Calculated properties

DFT (PBEsol) gives the band of the bend of CH bonded to two C and O (mixed with the umbrella of CH3 bonded to C; 6 modes per cell) at the reacting site after the step O-H* + Hf(OiPr)4 → O-Hf(OiPr)3* + iPrOH on (101) surface of α-cristobalite SiO$_2$ with 4.9 Q³ silanols/nm² (lateral cell size 1.6 nm²) (remark: not checked against measurements; another conformer than in r2SCAN+rVV10; the product may have lower forms) an infrared intensity (per cell, field normal to the surface) of 6.3 km/mol.